Simulation summary

Crystal & Case & Theory & Remark & Result \\
\hline
gas-phase reaction vtms → Si(CH2)(CH3)(CHCH2) + CH4 & vtms: vinyltrimethylsilane, SiC5H12 & RPBE//PBE0-D3(BJ) & the same calculation in ωB97M-V missed its lab check on main-group barriers & activation enthalpy at 298 K (one step) 338.6 kJ/mol \\
the gas-phase reaction MoH2Cp2 + cyclo[OSiH2OSiH2OSiH2] → MoH(OSiH2OSiH2OSiH3)Cp2 & second reactant: a molecular model of a siloxane ring of three Si; surface modeled: silica & PBE0-D3(BJ)//ωB97X-D3(BJ) & not checked against measurements; part of the path wasn't followed, so the barrier may be higher & activation enthalpy at 298 K (from separated reactants, singlet path) 190.2 kJ/mol \\
gas-phase reaction Ir(EtCp)(C2H4)2 + NH3 → Ir(NH2)(C2H4)2 + EtCpH & - & r²SCAN-D4//PBE0-D3(BJ) & not checked against measurements; the saddle lies below the separated products; the barrier from the reactants' complex may be much higher & activation enthalpy at 298 K (one step, from separated reactants) 135.0 kJ/mol \\
gas-phase reaction Bi(NEt2)3 + NH3 → Bi(NH2)(NEt2)2 + HNEt2 & - & ωB97M-V//PBE0-D3(BJ) & not checked against measurements; the barrier from the reactants' complex may be much higher & activation enthalpy at 298 K (one step, from separated reactants) 57.9 kJ/mol; Gibbs energy of activation at 298 K and 1 bar (one step, from separated reactants) 106 kJ/mol; Gibbs energy of activation at 500 K and 1 bar (one step, from separated reactants) 139 kJ/mol; Gibbs energy of activation at 700 K and 1 bar (one step, from separated reactants) 170 kJ/mol \\
gas-phase reaction Al(CH3CH(CH3)O)(CH3)2 + SiH3OSiOSiH3 → Al(Si(CH3)(OSiH3)2)(CH3CH(CH3)O)(CH3) & second reactant: a molecular model of a twofold Si, which is a silylene; surface modeled: silica & ωB97M-V//ωB97X-D3(BJ) & not checked against measurements & activation enthalpy at 298 K (from separated reactants, singlet path) -23.3 kJ/mol \\
the gas-phase reaction Al(CH3CH2CH2CH2)(CH3)2 → Al(C2H5)(CH3)2 + C2H4 & - & CCSD(T)//PBE0-D3(BJ) & the same calculation in ωB97M-V missed its lab check on main-group barriers & activation enthalpy at 298 K (one step) 165.2 kJ/mol \\
gas-phase protolysis WH2Cp2 + CH3OH → WH2(CH3O)Cp + CpH & - & PBE0-D3(BJ)//ωB97X-D3(BJ) & the same calculation in ωB97M-V missed its lab check on activation energies; part of the path wasn't followed, so the barrier may be higher & activation enthalpy at 298 K (from separated reactants, singlet path) 135.9 kJ/mol \\
gas-phase reaction CH3CH2SH + Si(OCH3)(OSiH3)3 → Si(OH)(OSiH3)3 + CH3CH2SCH3 & second reactant: a molecular model of a methoxy group; surface modeled: silica & PW6B95-D3(BJ)//ωB97X-D3(BJ) & not checked against measurements & activation enthalpy at 298 K (from separated reactants, singlet path) 266.7 kJ/mol \\
gas-phase reaction AlF$_3$ + H$_2$O$_2$ → Al(OOH)F$_2$ + HF & - & CCSD(T)//ωB97X-D3(BJ) & the same calculation in ωB97M-V missed its lab check on activation energies; the saddle lies below the separated products & activation enthalpy at 298 K (from separated reactants, singlet path) -4.7 kJ/mol \\
vapor-phase oxidative addition (OA) step RhCl(CO)$_2$ + HI → RhHClI(CO)$_2$ & - & r²SCAN-D4//ωB97X-D3(BJ) & the same calculation in ωB97M-V missed its lab check on activation energies & activation enthalpy at 298 K (from separated reactants, singlet path) -57.0 kJ/mol \\
the gas-phase reaction HfCp2Cl2 + NH3 → HfCpCl2(NH2) + CpH & - & ωB97M(2)//PBE0-D3(BJ) & not checked against measurements; the barrier from the reactants' complex may be much higher & activation enthalpy at 298 K (one step, from separated reactants) 140.2 kJ/mol \\
the gas-phase reaction NH3 + SiH(NH2)3 → H2 + Si(NH2)4 & second reactant: a molecular model of a hydride on nitride; surface modeled: silicon nitride & ωB97M-V//ωB97X-D3(BJ) & not checked against measurements & activation enthalpy at 298 K (from separated reactants, singlet path) 131.4 kJ/mol \\
gas-phase reaction GeCl3(OEt) → GeCl3(OH) + C2H4 & - & ωB97M-V//PBE0-D3(BJ) & not checked against measurements & activation enthalpy at 298 K (one step) 243.8 kJ/mol; Gibbs energy of activation at 298 K and 1 bar (one step) 241 kJ/mol; Gibbs energy of activation at 500 K and 1 bar (one step) 239 kJ/mol; Gibbs energy of activation at 700 K and 1 bar (one step) 236 kJ/mol \\
the gas-phase reaction BH2(NEtMe) → BH3 + MeN=CHMe & - & PBE0-D3(BJ) & not checked against measurements; the saddle lies below the separated products & activation enthalpy at 298 K (one step) 204.6 kJ/mol; activation entropy at 298 K and 1 bar (one step) -2 J/(mol K) \\
gas-phase reaction ZrCp2(OiPr)2 → ZrCp2H(OiPr) + Me2CO & - & r²SCAN-D4//PBE0-D3(BJ) & not checked against measurements & activation enthalpy at 298 K (one step) 192.7 kJ/mol \\
gas-phase reaction Ti(N(CH3)2)2Cl2 → Ti(CH3NCH2)Cl2 + HN(CH3)2 & - & r²SCAN+rVV10//PBE0-D3(BJ) & the same calculation in ωB97M-V missed its lab check on main-group barriers; the saddle lies below the separated products & activation enthalpy at 298 K (one step) 150.8 kJ/mol \\
gas-phase reaction ZrCl3(NEt2) → ZrCl3(NHEt) + C2H4 & - & r²SCAN-D4//PBE0-D3(BJ) & not checked against measurements & activation enthalpy at 298 K (one step) 282.3 kJ/mol \\
gas-phase reaction RuO4 + SiF(OH)(OSiH3)2 → RuO3(OSiF(OSiH3)2)(OH) & second reactant: a molecular model of a silanol beside a fluoride; surface modeled: silica & ωB97M-V//ωB97X-D3(BJ) & not checked against measurements & activation enthalpy at 298 K (from separated reactants, singlet path) 116.0 kJ/mol \\
the gas-phase reaction AlMeCl2 + HF → AlFCl2 + CH4 & - & ωB97M-V//PBE0-D3(BJ) & not checked against measurements; the reactants first form a complex; the barrier from the reactants' complex may be much higher & activation enthalpy at 298 K (one step, from separated reactants) -18.1 kJ/mol; Gibbs energy of activation at 298 K and 1 bar (one step, from separated reactants) 25 kJ/mol; Gibbs energy of activation at 500 K and 1 bar (one step, from separated reactants) 54 kJ/mol; Gibbs energy of activation at 700 K and 1 bar (one step, from separated reactants) 84 kJ/mol \\
gas-phase reaction Sc(NHMe)3 → ScH(NHMe)2 + HN=CH2 & - & ωB97M(2)//PBE0-D3(BJ) & not checked against measurements; the saddle lies below the separated products & activation enthalpy at 298 K (one step) 128.8 kJ/mol \\
gas-phase silylation reaction WCl$_5$ + SiH$_2$Cl$_2$ → W(SiHCl$_2$)Cl$_4$ + HCl & - & ωB97M-V//ωB97X-D3(BJ) & not checked against measurements; strong spin-orbit coupling is left out & activation enthalpy at 298 K (from separated reactants, doublet path) 127.5 kJ/mol \\
the gas-phase reaction Bi(vinyl)3 → BiH(vinyl)2 + C2H2 & - & ωB97M(2)//PBE0-D3(BJ) & not checked against measurements; a lower saddle may have been missed & activation enthalpy at 298 K (one step) 286.7 kJ/mol \\
the gas-phase reaction Si(CH3)3(N(CH3)2) + B(OH)(OSiH3)2 → Si(CH3)3(OB(OSiH3)2) + HN(CH3)2 & second reactant: a molecular model of boron's hydroxyl; surface modeled: silica & r²SCAN-D4//ωB97X-D3(BJ) & not checked against measurements; part of the path wasn't followed, so the barrier may be higher & activation enthalpy at 298 K (from separated reactants, singlet path) 34.4 kJ/mol \\
gas-phase reaction SiI3OCH3 → SiHI3 + HCHO & - & optB88-vdW//PBE0-D3(BJ) & the same calculation in ωB97M-V missed its lab check on main-group barriers & activation enthalpy at 298 K (one step) 294.0 kJ/mol \\
the gas-phase reaction NiCl2 + NH3 → NiCl(NH2) + HCl & - & PBE0-D3(BJ) & not checked against measurements; the saddle lies below the separated products; the barrier from the reactants' complex may be much higher & activation enthalpy at 298 K (one step, from separated reactants) 64.6 kJ/mol; activation entropy at 298 K and 1 bar (one step, from separated reactants) -112 J/(mol K) \\
gas-phase reaction P(NMe2)3 + HF → PF(NMe2)2 + HNMe2 & - & CCSD(T)//PBE0-D3(BJ) & not checked against measurements; the barrier from the reactants' complex may be much higher & activation enthalpy at 298 K (one step, from separated reactants) 72.0 kJ/mol \\
the gas-phase reaction ZnH(OEt) → ZnH2 + MeCHO & - & ωB97M(2)//PBE0-D3(BJ) & not checked against measurements & activation enthalpy at 298 K (one step) 142.6 kJ/mol \\
gas-phase reaction TaF$_5$ + HCOOH → Ta(HCOO)F$_4$ + HF & - & r²SCAN-D4//ωB97X-D3(BJ) & the same calculation in ωB97M-V missed its lab check on activation energies; the saddle lies below the separated products & activation enthalpy at 298 K (from separated reactants, singlet path) -15.9 kJ/mol \\
gas-phase reaction SiCl3(CH2CH2CH3) + SiH3OH → SiCl2(OSiH3)(CH2CH2CH3) + HCl & second reactant: a molecular model of a lone silanol, in its smallest model; surface modeled: silica & PBE0-D3(BJ)//ωB97X-D3(BJ) & not checked against measurements; part of the path wasn't followed, so the barrier may be higher & activation enthalpy at 298 K (from separated reactants, singlet path) 55.1 kJ/mol \\
gas-phase reaction MoOCl4 + Si(OH)2(OSiH3)2 → Mo(OSi(OH)(OSiH3)2)(OH)Cl4 & second reactant: a molecular model of a geminal silanol; surface modeled: silica & ωB97M-V//ωB97X-D3(BJ) (ωB97X-V for some structures) & not checked against measurements & activation enthalpy at 298 K (from separated reactants, singlet path) 98.9 kJ/mol \\
gas-phase reaction AlH2F → AlH + HF & - & ωB97M-V//PBE0-D3(BJ) & not checked against measurements & activation enthalpy at 298 K (one step) 327.0 kJ/mol; Gibbs energy of activation at 298 K and 1 bar (one step) 324 kJ/mol; Gibbs energy of activation at 500 K and 1 bar (one step) 322 kJ/mol; Gibbs energy of activation at 700 K and 1 bar (one step) 320 kJ/mol \\
gas-phase reaction AlH2(CH3O) → AlH3 + HCHO & - & CCSD(T)//PBE0-D3(BJ) & the same calculation in ωB97M-V missed its lab check on main-group barriers; the saddle lies below the separated products & activation enthalpy at 298 K (one step) 186.3 kJ/mol \\